First-principles data

1. Y4Pt9Al24 in C2/m, (20-1) surface: r2SCAN meta-GGA work function Φ 3.7 eV
2. Nb3ReOs in R-3m, (11-20) surface: r2SCAN meta-GGA work function Φ 4.5 eV